## lanthanum nitride (space group P6_3mc), in the unit cell of AcN
MACE-MPA-0 (machine-learned potential) results
shear modulus (Hill average): 19.44 GPa
Young's modulus (Hill average): 52.24 GPa
elastic constant C11: 77.37 GPa
elastic constant C12: 47.34 GPa
elastic constant C13: 44.64 GPa
elastic constant C33: 73.83 GPa

## GeSiN2O (space group Cm), +3% (001) biaxial strain
hybrid DFT (HSE06) results
calculated smallest direct gap: 4.505 eV